DFT results

compound & symmetry & system & functional & result \\
\hline
B20-type MnGe & - & - & r2SCAN + SOC & orbital moments (spins along [0 1 0.62], Mn) 0.016 μB; orbital moments (spins along a, Mn) 0.014 μB \\
As2 Co1 Mn1 & #164 & - & r2SCAN + SOC & orbital moments (spins along c, Mn) 0.013 μB; orbital moments (spins along c, Co) 0.025 μB; orbital moments (spins along c, As) 0.004 μB; orbital moments (spins along [1 −1 0], Mn) 0.023 μB; orbital moments (spins along [1 −1 0], Co) 0.039 μB; orbital moments (spins along [1 −1 0], As) 0.002 μB \\
Au1 Hf2 Pd2 & #63 & - & r2SCAN & field gradient Vzz (Hf) 6.33 ×10²¹ V/m² \\
Ni1 O6 Pt2 & #162 & - & r2SCAN & Curie temperature 117 K; mean field temperature 145 K; Curie Weiss temperature 145 K; magnon bandwidth 33 meV \\
Bi1 F12 Mg3 Rb2 & #166 & - & r2SCAN & nearest neighbours (Mg–F) 1.93 Å; nearest neighbours (Bi–F) 2.14 Å; nearest neighbours (Rb–F) 3.05 Å \\
Al11 Ir1 Y1 & #12 & recoil-free γ-ray resonance absorption by iridium-193 & r2SCAN & quadrupole splitting (Ir) 0.81 mm/s; field gradient Vzz (Ir) 5.21 ×10²¹ V/m²; field gradient's asymmetry (Ir) 0.24 \\
F6 In1 Mg1 Mo1 & #163 & - & r2SCAN + SOC & orbital moments (spins along c, Mo) -0.075 μB; orbital moments (spins along [1 −1 0], Mo) -0.066 μB \\
Hf2AuIn & P4/mmm & - & r2SCAN & field gradient Vzz (Au) -22.5 ×10²¹ V/m²; field gradient's asymmetry (Au) 0.00 \\